First-principles data

When reidite (ZrSiO₄) is calculated with r2SCAN meta-GGA, the mean on-site interatomic force constant (IFC) for Zr is 354 N/m, the mean on-site interatomic force constant (IFC) for Si is 627 N/m and the mean on-site interatomic force constant (IFC) for O is 305 N/m.
We ran r2SCAN meta-GGA on Cu2Ru3O8 (C2/m) and found that its mean on-site interatomic force constant (IFC) for Cu is 144 N/m, its mean on-site interatomic force constant (IFC) for Ru is 492 N/m and its mean on-site interatomic force constant (IFC) for O is 215 N/m.
We ran r2SCAN meta-GGA on TbSF (P4/nmm) and found that its mean on-site interatomic force constant (IFC) for Tb is 160 N/m, its mean on-site interatomic force constant (IFC) for S is 134 N/m and its mean on-site interatomic force constant (IFC) for F is 91 N/m.
We ran r²SCAN+rVV10 on C2H12ClNNa2O8P2 (P21/m) and found that its mean on-site interatomic force constant (IFC) for Cl is 50 N/m.
When InCuSrTe₃ (P2₁/m) is calculated with r²SCAN+rVV10, the mean on-site interatomic force constant (IFC) for Sr is 53 N/m, the mean on-site interatomic force constant (IFC) for Cu is 57 N/m, the mean on-site interatomic force constant (IFC) for In is 76 N/m and the mean on-site interatomic force constant (IFC) for Te is 80 N/m.
When CaAuAs (P63/mmc) is calculated with r2SCAN meta-GGA, the mean on-site interatomic force constant (IFC) for Ca is 51 N/m, the mean on-site interatomic force constant (IFC) for Au is 85 N/m and the mean on-site interatomic force constant (IFC) for As is 112 N/m.
We ran r²SCAN+U on double perovskite TaCrCa₂O₆ and found that its mean on-site interatomic force constant (IFC) for Ca is 121 N/m, its mean on-site interatomic force constant (IFC) for Cr is 356 N/m, its mean on-site interatomic force constant (IFC) for Ta is 518 N/m and its mean on-site interatomic force constant (IFC) for O is 213 N/m.
When RhScSr₃O₆ (R3̄c) is calculated with r2SCAN meta-GGA, the mean on-site interatomic force constant (IFC) for Sr is 125 N/m, the mean on-site interatomic force constant (IFC) for Sc is 264 N/m, the mean on-site interatomic force constant (IFC) for Rh is 527 N/m and the mean on-site interatomic force constant (IFC) for O is 167 N/m.
When double perovskite ReCoBa₂O₆ is calculated with r²SCAN+U, the mean on-site interatomic force constant (IFC) for Ba is 106 N/m, the mean on-site interatomic force constant (IFC) for Co is 119 N/m, the mean on-site interatomic force constant (IFC) for Re is 638 N/m and the mean on-site interatomic force constant (IFC) for O is 155 N/m.
When Na₂SrMgP₂O₈ (C2/c) is calculated with r2SCAN meta-GGA, the mean on-site interatomic force constant (IFC) for Na is 50 N/m, the mean on-site interatomic force constant (IFC) for Sr is 104 N/m, the mean on-site interatomic force constant (IFC) for Mg is 172 N/m, the mean on-site interatomic force constant (IFC) for P is 1042 N/m and the mean on-site interatomic force constant (IFC) for O is 333 N/m.
We ran r2SCAN meta-GGA on LiHoGe (P-62m) and found that its mean on-site interatomic force constant (IFC) for Li is 54 N/m, its mean on-site interatomic force constant (IFC) for Ho is 104 N/m and its mean on-site interatomic force constant (IFC) for Ge is 102 N/m.
When Gd₂Si₂O₇ (P2₁/c) is calculated with r2SCAN meta-GGA, the mean on-site interatomic force constant (IFC) for Gd is 201 N/m, the mean on-site interatomic force constant (IFC) for Si is 747 N/m and the mean on-site interatomic force constant (IFC) for O is 295 N/m.
When Au₂SrF₈ (I4̄) is calculated with r2SCAN meta-GGA, the mean on-site interatomic force constant (IFC) for Sr is 90 N/m, the mean on-site interatomic force constant (IFC) for Au is 586 N/m and the mean on-site interatomic force constant (IFC) for F is 149 N/m.
We ran r²SCAN+rVV10 on Hg₃Te₂Cl₂ (I2₁3) and found that its mean on-site interatomic force constant (IFC) for Hg is 84 N/m, its mean on-site interatomic force constant (IFC) for Te is 123 N/m and its mean on-site interatomic force constant (IFC) for Cl is 26 N/m.
When Ti₃Se (Cmcm) is calculated with r2SCAN meta-GGA, the mean on-site interatomic force constant (IFC) for Ti is 144 N/m and the mean on-site interatomic force constant (IFC) for Se is 200 N/m.
When TaV2O6 (Amm2) is calculated with r²SCAN+U, the mean on-site interatomic force constant (IFC) for Ta is 402 N/m, the mean on-site interatomic force constant (IFC) for V is 313 N/m and the mean on-site interatomic force constant (IFC) for O is 214 N/m.